{"compound": "amorphous indium gallium oxide with an atomic In:Ga ratio of 1:5", "system": "Ga atom (bonded to 4 O; 3.32 Å from the defect) at an O vacancy holding one H (charge -1; as H on metal; the missing O was bonded to 1 In and 2 Ga; nearest metals Ga at 1.8 Å, In at 2.1 Å, Ga at 2.1 Å, Ga at 3.4 Å and Ga at 3.6 Å)", "method": "r²SCAN", "remark": "not checked against measurements; a learned potential made the glass; metals trap two of the electrons, and in HSE06 such forms are almost never as stable as charge +1; without the cell's charged background, about 0.2 eV higher per unit of positive charge; with the core hole its sign may differ", "initial-state contribution to the Ga 1s binding energy shift from the average over Ga atoms in the defect-free film [eV]": -0.23, "Ga 1s binding energy shift without final-state effects, relative to the same atom in the absence of the defect [eV]": -0.11}
{"compound": "amorphous In-Ga-Zn oxide (In:Ga:Zn = 1:4:1)", "system": "Ga atom (neighbours O at 1.89, 1.91, 1.99 and 2.06 Å; H at 1.58 Å; nearest metal In at 2.99 Å; 1.58 Å from the defect) at an O vacancy holding one H (charge -1; as H on metal; the missing O was bonded to 2 Ga; nearest metals Ga at 1.9 Å, Ga at 2.3 Å, Zn at 2.6 Å, Ga at 2.9 Å and Zn at 3.0 Å)", "method": "LAK on r2SCAN geometries", "remark": "such values missed their lab check; a learned potential made the glass; metals trap two of the electrons, and in HSE06 such forms are almost never as stable as charge +1", "quadrupole interaction constant C_Q of the ⁷¹Ga nucleus [MHz]": -20.2, "quadrupolar asymmetry parameter η_Q": 0.10}